formula  symmetry  system  functional  result
PtTe  R-3m  Sb substituting for Te, 25% Sb  PBE+D3(BJ)  cell parameter a 3.962 Å; length of lattice vector c 19.61 Å; average of the 3 shortest interatomic distances from the doping site 2.598 Å; ΔV_atom/V_atom -0.489 %
ordered HfSe1.5Te0.5  No. 156  -  PBE+D3(BJ)  cell parameter a 3.742 Å; length of lattice vector c 12.50 Å